The reaction P-O + HF → P-F + H-O of one molecule with one P-O bond in phosphosilicate glass (PSG) with P:Si = 1:8 (Si32P4O74 model) (for one 1.58 Å P–O bond chosen for a low-energy transition state, attacked P bonded to 4 O, leaving O bonded to 1 P and 1 Si with a bond angle of 137°) was studied in PBE0-D3(BJ) on r²SCAN+rVV10 geometries (remark: the same calculation in r2SCAN+rVV10 missed its lab check on reaction energies; the glass is a bond-switching model), where its reaction energy ΔE referenced to the isolated molecule and the bare glass, negative if favorable equals -0.59 eV.